With HISS, we obtain for an As dangling bond (backed by one Al, one Ga and one In) with added F near the interface of Al2O3 on As-terminated In0.5Ga0.5As(001) (1.1 Å deep in In$_{0.5}$Ga$_{0.5}$As, interface 1, top As-terminated In$_{0.5}$Ga$_{0.5}$As(001)/Al$_{2}$O$_{3}$ interface) (remark: one site in one model; one charge is only metastable; a lower structure may be missing; the passivant doesn't stay bonded at the defect; the defect moves or rebonds away from this site; the same calculation in HSE06 missed its lab check) an E(0/-1) − E$_{V}$, with E$_{V}$ of In$_{0.5}$Ga$_{0.5}$As of 0.91 eV and an E(-1/-2) − E$_{V}$, with E$_{V}$ of In$_{0.5}$Ga$_{0.5}$As of 1.20 eV.